First-principles data

CoNi2Ga [P4/mmm] by SCAN → magnetic moment 0.53 μB/atom
Ti₄SiC₂As [P6̄m2, #187] by SevenNet-l3i5 (machine-learned potential) → formation energy -0.91 eV/atom
Ag5AuCu10 [Immm] by PBEsol → formation energy 0.07 eV/atom
hexagonal Ti₅Si₃, substitutional tin on the silicon site, 1-in-12 replacement by PET-MAD-S 1.6 (machine-learned potential) → substitution energy 1.51 eV
MgScCo4B4 [P4/mmm] by r2SCAN → density of states within about 0.4 eV of the Fermi level 0.386 states/eV per atom
YRh2Sn [P63/mmc], (10-10) surface, 3.8 Å film by PBEsol → surface energy 1.83 J/m2
CoIrRu₁₆ [C2/m, #12] by vdW-DF2 → density of states within about 0.4 eV of the Fermi level 1.125 states/eV per atom
Cs₅CuBi₂ [R3̄m, #166], neutral bismuth-site vacancy, relative to the pure elements, supercell of 32 atoms by r²SCAN+D4 → formation energy 3.45 eV